Calculated properties

r2SCAN+D3(BJ) predicts that Nb4S5Se3 (P3m1, no. 156) has an atomic volume of 20.5 Å³ per atom. MACE-MPA-0 (machine-learned potential) predicts that La2ScAlO6 (I4/m, no. 87) ((001) in-plane biaxial strain of +3%) has an atomic volume of 12.7 Å³ per atom.